Computed values

Compound; Space group; System; Theory; Remark; Result
LaMnIn5; P4/mmm; -; PBEsol; -; "average DOS within approximately ±0.4 eV of the Fermi level 0.620 states/eV per atom; spin polarization near the Fermi level -28.70 %; largest single-site spin moment (m_max) 3.080 μ_B"
CaTaNi6; P4/mmm; -; N12; -; average DOS within approximately ±0.4 eV of the Fermi level 0.798 states/eV per atom
MoPt9In2; P4/mmm; -; optB86b-vdW; -; average DOS within approximately ±0.4 eV of the Fermi level 0.633 states/eV per atom
Pd5Cu7; C2/m; platinum atom occupying a palladium lattice site (next to 10 Cu and 2 Pd), with 6.67% platinum; r2SCAN; -; average DOS within approximately ±0.4 eV of the Fermi level 0.480 states/eV per atom
LaPtSn; P31m; -; PBEsol; -; average DOS within approximately ±0.4 eV of the Fermi level 0.394 states/eV per atom
RhCu2Al4; Cmmm; silver atom occupying a copper lattice site, substitution level 1/8; HSE12s; -; average DOS within approximately ±0.4 eV of the Fermi level 0.191 states/eV per atom
Sr2PtZn7; C222; -; HISS; doubtful; average DOS within approximately ±0.4 eV of the Fermi level 0.352 states/eV per atom
Sr2Ir5Ge4; Fmmm; neutral Ir vacancy (site 1 of 3), 33-atom cell; PBEsol; -; average DOS within approximately ±0.4 eV of the Fermi level 0.398 states/eV per atom
BiAsSe; Pnma; tellurium atom occupying an arsenic lattice site, substitution level 1/8; r2SCAN+SOC; -; average DOS within approximately ±0.4 eV of the Fermi level 0.207 states/eV per atom
RhNi4CuAl6; Amm2; neutral hydrogen interstitial defect, 24-atom supercell; BEEF-vdW; -; average DOS within approximately ±0.4 eV of the Fermi level 0.353 states/eV per atom
Zr2Ta2MoC5; C2/m; -; r2SCAN; -; average DOS within approximately ±0.4 eV of the Fermi level 0.274 states/eV per atom
La8Ge5Sn; I-4; -; r2SCAN+SOC; -; average DOS within approximately ±0.4 eV of the Fermi level 0.396 states/eV per atom